Simulation summary

Formula	Space group	Method	Result
antifluorite potassium hexabromoiridate(IV)	-	r2SCAN+rVV10	bulk modulus 21.1 GPa
Ba2GaBi5	I4mm	r2SCAN+rVV10	bulk modulus 24.2 GPa; universal anisotropy index A^U 1.7
Ba4MgZn	P4/mmm	DFT (r2SCAN)	bulk modulus 13.1 GPa
Ba2Mg4InSn3	P-4m2, no. 115	DFT (r2SCAN)	bulk modulus 39.5 GPa; universal anisotropy index A^U 0.09
HfTiMn4	R3m	DFT (r2SCAN)	bulk modulus 41.6 GPa
AgZn6In	Pmm2, no. 25	DFT (r2SCAN)	bulk modulus 55.4 GPa; universal anisotropy index A^U 9.8